DFT results

Crystal	Space group	Theory	Result
Sc4HfAg	P4/mmm	PET-OMat-S (machine-learned potential)	elastic modulus C44 41.35 GPa; isotropic Poisson ratio (VRH) 0.316; isotropic aggregate V_P 4.235 km/s; v_t (polycrystal) 2.195 km/s; Debye temperature derived from elastic moduli 257.7 K
tetragonal InAgAuCu	No. 131	SevenNet-0 (machine-learned potential)	Hill shear modulus 10.88 GPa; aggregate Young's modulus Y (VRH) 31.53 GPa; elastic modulus C11 120.2 GPa; elastic modulus C12 97.66 GPa; elastic modulus C13 93.09 GPa; elastic modulus C33 130.9 GPa
hexagonal GaNbZrC	No. 186	HSE06	mean atomic volume 15.4 A^3/atom
tetragonal NbTa2HfC4	No. 123	r²SCAN+rVV10	electronic DOS in a window of about ±0.2 eV centered on the Fermi energy 0.296 states/eV per atom